* Mo5V3 in P4/mmm: SevenNet-0 (machine-learned potential) K0 237 GPa
* RhIrMo2 in P4/mmm: MACE-MPA-0 (machine-learned potential) K0 311 GPa
* HgCd2SeTe2 in Imm2: DFT (LDA) K0 50 GPa
* TiHfS2Se2 in C2/m: rVV10 K0 38 GPa
* AlYLaCd in F-43m: PET-MAD-S 1.6 (machine-learned potential) K0 56 GPa
* BaSrAlGe in Amm2: hybrid DFT (HSE06) K0 30 GPa
* Si2GeP4 in Imma: DFT-PBEsol K0 102 GPa
* InPtSi in F-43m: PET-MAD-S 1.6 (machine-learned potential) K0 120 GPa
* Cu4IrTi in F-43m: PET-MAD-S 1.6 (machine-learned potential) K0 184 GPa
* Ba4Bi3SbO10 in P1: hybrid DFT (HSE06) K0 42 GPa
* ZrHfCa2SbP3 in Pm: PET-MAD-S 1.6 (machine-learned potential) K0 76 GPa
* Al2ScLuO6 in R3: MACE-MPA-0 (machine-learned potential) K0 160 GPa
* Ag4CuGaAs in P4/mmm: SevenNet-0 (machine-learned potential) (remark: doubtful: it relaxed to a cell whose proportions differ from the given one's by over 8%) K0 79 GPa
* CsRbIBr in Imm2: PET-MAD-S 1.6 (machine-learned potential) K0 10 GPa
* BiGaSr2O6 in C2/m: DFT-PBEsol K0 138 GPa
* Zn6S2SeTe3 in P3m1: Stillinger-Weber (force field) K0 89 GPa
* Nb3BeTa2 in R-3m: DFT-PBEsol K0 181 GPa
* SnCaN2 in I-42d: PET-OMat-S (machine-learned potential) (remark: doubtful: it relaxed to a cell whose proportions differ from the given one's by over 8%) K0 83 GPa
* YGeTe in P4/nmm: DFT-PBEsol K0 67 GPa
* Sn2TiSr2BaO9 in P3m1: DFT-PBEsol K0 164 GPa
* Zn3MgHg3Se7 in P1: DFT-PBEsol K0 56 GPa
* Al2PSb in R-3m: DFT-PBEsol K0 83 GPa
* Ni2ZrCd in P4/mmm: DFT-PBEsol K0 127 GPa
* W2NbC2N in Amm2: DFT (r2SCAN) K0 373 GPa